DFT results

Within transition-state theory on ωB97M-V//r2SCAN+rVV10, bis(ethylbenzene)molybdenum adsorbed on a full inhibitor layer of butanal (bound by butanal → C4H8O*; 0.9 per nm²) on NH₂/NH-terminated amorphous Si₃N₄ (4.3 NH₂/nm², 4.3 NH/nm²) (1.16 nm² cell) (remark: not checked against measurements; crowded by its periodic images; one patch of a glass that a learned potential made; the slab has a lower form; with estimated vibrations) is found to have an Arrhenius parameter E_a of molecular desorption at 250 °C of 1.19 eV, a log10[k_des,mol (s⁻¹)] at 150 °C of 4.2, a log10[k_des,mol (s⁻¹)] at 250 °C of 6.9 and a log10[k_des,mol (s⁻¹)] at 350 °C of 8.8.

RuO4 adsorbed on a full inhibitor layer of 2,2,6,6-tetramethyl-3,5-heptanedione (enol) (bound by Hthd + OH* → C11H19O2* + H2O; 1.4 per nm²) on amorphous SiO2 with 4.1 OH per nm² (1.45 nm² cell) was studied in transition-state theory on r2SCAN+rVV10 (remark: not checked against measurements; one patch of a glass that a learned potential made; the reference layer relaxed to a lower form; the slab has a lower form; with estimated vibrations), where its Arrhenius parameter E_a of molecular desorption at 250 °C equals 0.39 eV, its log₁₀ of the Arrhenius prefactor for desorption of the intact molecule, in s⁻¹, at 250 °C equals 15.4, its log10[k_des,mol (s⁻¹)] at 150 °C equals 10.7, its log10[k_des,mol (s⁻¹)] at 250 °C equals 11.6 and its log10[k_des,mol (s⁻¹)] at 350 °C equals 12.2.

MoO2Br2 adsorbed on a full inhibitor layer of (dimethylamino)trimethylsilane (bound by SiMe3(NMe2) + H* → SiC3H9* + C2H7N; 2.7 per nm²), less one molecule per cell, on amorphous Al₂O₃ with 7.2 OH/nm² (1.11 nm² cell) was studied in transition-state theory on ωB97M-V//r2SCAN+rVV10 (remark: not checked against measurements; one patch of a glass that a learned potential made; the slab has a lower form; with estimated vibrations), where its Arrhenius parameter E_a of molecular desorption at 400 °C equals 1.43 eV, its log10[k_des,mol (s⁻¹)] at 250 °C equals 3.6, its log10[k_des,mol (s⁻¹)] at 400 °C equals 6.7 and its log10[k_des,mol (s⁻¹)] at 550 °C equals 8.6.

(cyclopentadienyl)tris(dimethylamido)hafnium adsorbed on a full inhibitor layer of HCOOH (bound by HCOOH → CHO2* + ½ H2; 7.6 per nm²) on clean (0001) surface of ruthenium (1.57 nm² cell) was studied in transition-state theory on optB88-vdW//r2SCAN+rVV10 (remark: not checked against measurements; with estimated vibrations), where its Arrhenius parameter E_a of molecular desorption at 250 °C equals 1.11 eV, its log10[k_des,mol (s⁻¹)] at 150 °C equals 5.9, its log10[k_des,mol (s⁻¹)] at 250 °C equals 8.4 and its log10[k_des,mol (s⁻¹)] at 350 °C equals 10.1.

Tetrakis(dimethylamido)hafnium adsorbed on a full inhibitor layer of trimethoxy(phenyl)silane (bound by SiPh(OMe)3 + H* → SiC8H11O2* + CH4O; 2.5 per nm²), less one molecule per cell, on amorphous HfO₂ with 6.7 OH/nm² (1.19 nm² cell) was studied in transition-state theory on HSE06-D3(BJ)//r2SCAN+rVV10 (remark: not checked against measurements; one patch of a glass that a learned potential made; the reference layer relaxed to a lower form; with estimated vibrations), where its Arrhenius parameter E_a of molecular desorption at 250 °C equals 0.94 eV, its log10[k_des,mol (s⁻¹)] at 150 °C equals 7.9, its log10[k_des,mol (s⁻¹)] at 250 °C equals 10.1 and its log10[k_des,mol (s⁻¹)] at 350 °C equals 11.5.

MoOCl4 adsorbed on a full inhibitor layer of butanal (bound by butanal → C4H7O* + ½ H2; 5.6 per nm²) on pristine (100) surface of TiN (1.78 nm² cell) was studied in transition-state theory on rev-vdW-DF2//r2SCAN+rVV10 (remark: not checked against measurements; each molecule is taken to wait as the bound ion; the adsorbed precursor is ionized, so this holds only at about one per cell; with estimated vibrations), where its Arrhenius parameter E_a of molecular desorption at 400 °C equals 1.23 eV, its log10[k_des,mol (s⁻¹)] at 250 °C equals 4.7, its log10[k_des,mol (s⁻¹)] at 400 °C equals 7.4 and its log10[k_des,mol (s⁻¹)] at 550 °C equals 9.0.

HfCl4 adsorbed on a full inhibitor layer of 1-octanethiol (bound by OctSH → C8H17S* + ½ H2; 6.1 per nm²), less one molecule per cell, on clean (111) surface of copper (1.48 nm² cell) was studied in transition-state theory on rev-vdW-DF2//r2SCAN+rVV10 (remark: not checked against measurements; with estimated vibrations), where its Arrhenius parameter E_a of molecular desorption at 250 °C equals 0.39 eV, its log10[k_des,mol (s⁻¹)] at 150 °C equals 11.8 and its log10[k_des,mol (s⁻¹)] at 250 °C equals 12.7.

MoF6 adsorbed on a full inhibitor layer of trimethoxy(propyl)silane (bound by Si(nPr)(OMe)3 → SiC5H13O2* + CH2O* + ½ H2; 2.0 per nm²), less one molecule per cell, on bare W(110) (1.48 nm² cell) was studied in transition-state theory on rev-vdW-DF2//r2SCAN+rVV10 (remark: not checked against measurements; the reference layer relaxed to a lower form; with estimated vibrations), where its Arrhenius parameter E_a of molecular desorption at 400 °C equals 3.14 eV, its log10[k_des,mol (s⁻¹)] at 250 °C equals -13.8, its log10[k_des,mol (s⁻¹)] at 400 °C equals -7.0 and its log10[k_des,mol (s⁻¹)] at 550 °C equals -2.7.

Within transition-state theory on r2SCAN+rVV10, butanethiol adsorbed on Si(100)-(2×1), with one OH and one H on each dimer, and every OH on the same side of the row (1.18 nm² cell) (remark: not checked against measurements) is found to have an Arrhenius parameter E_a of molecular desorption at 250 °C of 0.54 eV, a log₁₀ of the Arrhenius prefactor for desorption of the intact molecule, in s⁻¹, at 250 °C of 17.8, a log10[k_des,mol (s⁻¹)] at 150 °C of 11.3 and a log10[k_des,mol (s⁻¹)] at 250 °C of 12.6.